| formula | symmetry | system | functional | remark | core-hole screening component of the silicon 2p XPS chemical shift vs. the defect-free crystal [eV] |
|---|---|---|---|---|---|
| alpha-quartz SiO2 | P3221 | point defect V(Si), charge -4, atom: Si with 4 O at 1.54 to 1.67 Å, 3.0 Å from the defect | r2SCAN ΔSCF | such values missed their lab check; the frozen core may make Si's shifts 10 to 20% too large | -0.07 |